DFT results

(10-10)-oriented GaN with an otherwise clean surface and −3.0% in-plane biaxial strain, reaction CH3* + H* → CH4(g) (recombinative desorption) at two bonded surface atoms (Ga-CH3 and N-H), in-plane supercell area 1.24 nm² by transition-state theory on ωB97M-V//r2SCAN+rVV10 (remark: r2SCAN+rVV10 missed its lab check on barriers) → base-10 logarithm of the barrier-crossing rate constant in s⁻¹ at 700 °C -0.1, base-10 logarithm of the barrier-crossing rate constant in s⁻¹ at 900 °C 2.2, base-10 logarithm of the barrier-crossing rate constant in s⁻¹ at 1100 °C 3.8
methylated a-SiO2 representing SiOCH, with surface densities of 2.8 nm⁻² for Si-CH3 and 1.4 nm⁻² for OH, 1-hexene adsorbed, in-plane cell area 1.45 nm² by HSE06-D3(BJ)//r2SCAN+rVV10 (remark: not checked against measurements; one patch of a glass that a learned potential made; the slab may have a lower form) → molecular adsorption energy, E(surface + molecule) − E(surface) − E(molecule) -0.76 eV
F substituting for one Al atom at a depth of 4.4 Å in Al/Ir-terminated IrAl(110) by RPBE on rescaled rev-vdW-DF2 geometries (remark: the same calculation in rev-vdW-DF2 missed its lab check on pure metals) → reaction energy for substituting F for Al, consuming HF(g) and yielding ½ H2(g) and Al(s) 6.09 eV
GaN in the P63mc structure containing 6.1×10²⁰ tin impurities per cubic centimeter on 1.39% of the gallium lattice positions, neutral dopants in a periodic supercell, undoped r2SCAN lattice parameters, without SOC by LAK on r2SCAN geometries (remark: not checked against measurements) → electron Fermi energy referenced to the conduction band edge 0.886 eV
gas-phase reaction Rh(Me-amd)(CO)2 + NH3 → Rh(NH2)(CO)2 + HMe-amd, Me-amd: N,N'-dimethylacetamidinato by r2SCAN-D4//PBE0-D3(BJ) (remark: not checked against measurements; the saddle lies below the separated products; the reactants first form a complex; the barrier from the reactants' complex may be much higher) → one-step enthalpic barrier at 298 K, measured from the isolated reactants -21.9 kJ/mol
reaction 3 MoO2F2(g) + 2 CH3CH2I(g) → Mo(s) + 2 MoOF3(g) + 4 CO(g) + 5 H2(g) + 2 I(g) by CCSD(T) with measured sublimation enthalpies → 298 K reaction enthalpy 8.36 eV
bare (100) face of TiN, H2O adsorbed on a full inhibitor layer of ethanol (bound by EtOH → C2H5O* + ½ H2; 6.7 per nm²), in-plane cell area 1.78 nm² by rev-vdW-DF2//r2SCAN+rVV10 (remark: r2SCAN+rVV10 missed its lab check on layers' densities and losses; the reference surface relaxed to a lower form) → molecular adsorption energy, E(surface + molecule) − E(surface) − E(molecule) -0.91 eV
TiCpCl3 adsorbed on Si-terminated C54-TiSi2(111) by detailed balance with unit sticking on rev-vdW-DF2 (remark: this method missed its lab check on binding energies) → desorption rate constant at 200 °C, log10(k/s⁻¹) 11.3, desorption rate constant at 300 °C, log10(k/s⁻¹) 12.3, desorption rate constant at 400 °C, log10(k/s⁻¹) 12.9
face-centred cubic copper (111) surface beneath a thin melt-quenched ruthenium layer, 30 atoms/nm² layer, averaged over 2 samples, 89 Å² surface cell by r²SCAN (remark: not checked against measurements; a learned potential made the layer; so thin a layer can crystallize, which makes the result depend on the cell) → k∥-conserving fraction of electron reflection 0.33, interband reflection probability of electrons 0.00
gas-phase reaction Ga(iPr-fmd)3 → Ga(iPr-fmd)2 + iPr-fmd, iPr-fmd: N,N'-diisopropylformamidinato by a collision-limit estimate on ωB97M-V//PBE0-D3(BJ) (remark: not checked against measurements) → upper limit of log10 k∞ (k∞ in s⁻¹) at 200 °C -18.0, upper limit of log10 k∞ (k∞ in s⁻¹) at 300 °C -10.9, upper limit of log10 k∞ (k∞ in s⁻¹) at 400 °C -6.0
tetragonal (P42/nmc) ZrO2 with Mg on 3.12% of the cation sites and compensating vacancies on 1.56% of the O sites, clamped to the polar phase's (001) plane at 0% biaxial strain, in its own lowest orientation, one quasi-random Zr31MgO63 cell by HSE06 on r2SCAN+rVV10 geometries (remark: not checked against measurements) → highest occupied level relative to that of the polar Pca2_1 film, aligned at the anions -0.12 eV, ΔEC relative to the polar Pca21 film (aligned at the anions) 0.33 eV
vacuum-separated ZrO2 (010) slab containing 6 cation planes and constructed from the non-centrosymmetric orthorhombic structure (space group Pca2_1), c-axis polarization, 4 H2O added to each side of the slab, in-plane cell area 27 Å² by r2SCAN+rVV10 (remark: this method missed its lab check) → surface energy σ (mean of both faces, relative to the crystal and free H2O at 0 K) -1.0 J m-2, ΔE per adsorbed H2O with respect to the clean film (negative when adsorption is favored) -1.280 eV
B-ditantalum pentoxide, Br-for-O substitution, Wyckoff 4e, CN = 2 (Ta), ⟨d⟩ = 1.91 Å, best-case growth for incorporation, μ − μ(element) = -1.44 eV for Br and -4.29 eV for O by r2SCAN with HSE06 band edges (remark: not checked against measurements) → formation energy E_f of the defect with charge +3 for a Fermi level at the top of the valence band -3.68 eV, formation energy E_f of the defect with charge +2 for a Fermi level at the top of the valence band -2.69 eV, formation energy E_f of the defect with charge +1 for a Fermi level at the top of the valence band -1.84 eV, ΔHf (EF = E_VBM + Eg/2) 0.53 eV
diamond (carbon), substitutional Cl atom, q = +2, 1 unpaired spin, defect density 1e20 cm⁻³, without phonon-carrier scattering by r2SCAN + T-matrix and Boltzmann transport (remark: this method missed its lab check on dopants that give free carriers; leaves out scattering by the defect's spin or reorientation) → average phonon-defect scattering rate at 4 THz 1.3 ns⁻¹, average phonon-defect scattering rate at 6 THz 15 ns⁻¹, average phonon-defect scattering rate at 8 THz 280 ns⁻¹, average phonon-defect scattering rate at 12 THz 200 ns⁻¹, average phonon-defect scattering rate at 16 THz 140 ns⁻¹, average phonon-defect scattering rate at 24 THz 140 ns⁻¹
InGaZnO4 (amorphous), O atom (bonded to 1 In, 1 Ga and 1 Zn; 2.93 Å from the defect) at an O vacancy (charge +2; the missing O was bonded to 1 In, 2 Ga and 1 Zn; nearest metals Ga at 2.3 Å, In at 2.4 Å, Ga at 2.5 Å, Ga at 2.8 Å and Zn at 2.9 Å) by HSE06 on r2SCAN geometries (remark: such values missed their lab check; a learned potential made the glass) → ¹⁷O quadrupolar coupling constant C_Q 4.69 MHz
clean (111) surface of platinum, reaction HfCp2Me2 → C12H15Hf* + H* (by C-H scission; HfCp2Me2 = bis(cyclopentadienyl)dimethylhafnium), in-plane cell area 1.07 nm² by rev-vdW-DF2//r2SCAN+rVV10 (remark: r2SCAN+rVV10 missed its lab check on barriers; a lower, reacted state exists; its electronic state is in doubt) → Ea from the adsorbed state 0.29 eV
W(110) with a (2×1) overlayer of 0.5 ML O in threefold hollow sites, reaction HfCp(NMe2)3 → C11H22HfN3* + H* (by C-H scission, on the surface's metal atoms; HfCp(NMe2)3 = (cyclopentadienyl)tris(dimethylamido)hafnium), in-plane cell area 1.13 nm² by rev-vdW-DF2//r2SCAN+rVV10 (remark: r2SCAN+rVV10 missed its lab check on barriers; crowded by its periodic images) → Ea from the adsorbed state 0.91 eV, transition-state energy referenced to the reactants at infinite separation -0.60 eV
NC(O)O* dissociation to CO2* + N* at the (111) surface of copper by rev-vdW-DF2 (remark: this method missed its lab check) → activation energy (Ea) relative to the adsorbed reactant state 0.51 eV
hexagonal OsHfSi in P-62m by GGA-PBEsol (remark: not checked against measurements; the phonons aren't converged; the lattice has imaginary phonons at 295 K in one or more functionals) → resistivity–mean free path product for transport along a, constant-λ approximation 32.6 ×10⁻¹⁶ Ω m², product of bulk resistivity and electron mean free path for current along c, with constant mean free path 6.76 ×10⁻¹⁶ Ω m², direction-averaged ρ₀λ product (constant mean free path approximation) 14.3 ×10⁻¹⁶ Ω m²
the gas-phase reaction NbF5(NMe3) → NbF5 + NMe3 by PBE0-D3(BJ) → Nb-N bond length to the leaving ligand in the reactant 2.401 angstrom, total WMBO to the leaving ligand 0.31, relaxed bond force constant k_relaxed for the bond that dissociates 95 N/m, Q_Bader(L), L = leaving ligand, reactant geometry 0.16 e, ΔE_elec for dissociation into unrelaxed fragments 173 kJ/mol
diamond cubic Si in Fd-3m, C on Si's site next to interstitial H, charge 0, spin 1/2, about C3v symmetry, nucleus: H with 1 C at 1.12 Å, part of the defect, 2.14 Å from the atom with the most spin by r2SCAN on HSE06 geometries → ¹H isotropic hyperfine coupling constant -28.9 MHz, electron–nuclear dipolar coupling A_dip of ¹H (A∥ = A_iso + 2A_dip) 17.9 MHz, atomic spin population (Voronoi partitioning) 0.124 electrons
elementary step C2H5* → C2H4* + H* at the Al/Rh-terminated (110) surface of RhAl by r2SCAN+rVV10//rev-vdW-DF2 (remark: the same calculation in rev-vdW-DF2 missed its lab check) → activation energy (Ea) relative to the adsorbed reactant state 0.41 eV
an adlayer of atomic F on Rh(211), 1.07 nm² cell by rev-vdW-DF2 → electron work function at a surface coverage of 7.5 nm⁻² 7.06 eV, q_Bader per adsorbate (average, 7.5 nm⁻²) -0.56 e, electron work function at a surface coverage of 9.4 nm⁻² 7.36 eV, q_Bader per adsorbate (average, 9.4 nm⁻²) -0.54 e, electron work function at a surface coverage of 13.1 nm⁻² 7.21 eV, q_Bader per adsorbate (average, 13.1 nm⁻²) -0.54 e
an extra O atom in amorphous Ta36Si14N50, in one cell, at the most stable site, with nearby atoms Si 1.66, Ta 1.99, Ta 2.14 Å away, without zero-point energy by RPBE on rescaled r2SCAN geometries (remark: not checked against measurements; a learned potential made the glass) → ΔE_sol per atom from triplet O2(g) at the lowest-energy site -3.74 eV
the gas-phase ion-pair formation e⁻ + SiHFCl2 → SiHCl2⁺ + F⁻ + e⁻ by B2GP-PLYP-D3(BJ)//ωB97X-D3(BJ) (remark: not checked against measurements) → Eth (thermochemical, 0 K) 10.99 eV
isolated Li⁰–Mg⁰ atom pair, zero of energy at infinitely separated atoms, lowest electronic state obtained by scalar-relativistic MP2 (remark: not checked against measurements) → interaction energy ΔE_int at 2 Å 1.496 eV, interaction energy ΔE_int at 2.2 Å 0.795 eV, interaction energy ΔE_int at 2.4 Å 0.372 eV, interaction energy ΔE_int at 2.6 Å 0.139 eV
a free-standing (111) film of 3 cation layers cut from polar orthorhombic (Pca21) HfO2, polar axis c, with 4 H2O taken up on each face per 45 Å² cell by r2SCAN+rVV10 (remark: the same calculation in HSE06 missed its lab check; some molecules are loosely bound and turn easily; sensitive to the arrangement of H; the k-mesh can miss a band edge) → E_vac − E_VBM(bulk) at the positive polar surface 5.52 eV, depth of the bulk valence band maximum below the vacuum level of the negative polar face 7.98 eV
Pca2₁ ZrO2 with Ce on 6.25% of cation sites, the dopants filling neighbouring cation planes one after another along b, at zero stress, Zr30Ce2O64 supercell without domain walls, tensor axes: 1 long axis, 3 along P (P = 0 in fluorite) by r2SCAN+rVV10 (remark: not checked against measurements) → piezoelectric constant e33 -1.88 C/m², piezoelectric constant e31 -1.66 C/m², piezoelectric constant e32 -1.95 C/m², piezoelectric constant e15 -0.22 C/m², piezoelectric constant e24 0.72 C/m²
zinc-blende Si0.5Ge0.5, complex of a B-for-Ge substitution and a H interstitial defect, an ordered alloy, charge -1, spin 1/2, about C3v symmetry, nucleus: Si with 4 Ge at 2.39 to 2.41 Å, 3.71 Å from the atom with the most spin, mean of 3 alike by DD-PBE0 on HSE06 geometries (remark: this charge is never the stable one; probably depends on the cell's size) → atomic spin population (Voronoi partitioning) 0.024 electrons
second transition state in the aqueous oxidation of the Si-Si bond of SiH2(OH)-SiF3 (a cluster model of silicon) by H2O2, 3 further explicit waters, etchant at 1 mol/L, multistep oxidation; at this point: Si-O forms, Si-Si breaks, O-O breaks and H transfer by B3LYP-D4/C-PCM → r(Si–Si_leaving) 2.427 angstrom, magnitude of the imaginary vibrational frequency 348 cm⁻¹, length of the forming Si–O bond 2.519 angstrom, angle between the forming bond and the leaving-group bond 40 deg
4-atom tin cluster on the bare (001) face of β-Mo2N, adsorbed without reacting with the surface by r2SCAN+rVV10 (remark: this method missed its lab check; the slab's magnetism may be an artefact) → energy of the heaped or upright form less the flat-lying form 0.87 eV
decomposition of surface-bound RuO3 to surface-bound RuO2 and O on Ru(0001) with 5.9 coadsorbed N atoms per nm², slab cell with a surface area of 1.02 nm² by optB88-vdW//rev-vdW-DF2 (remark: this method puts whole depositions too far uphill) → reaction energy with each species adsorbed separately -0.38 eV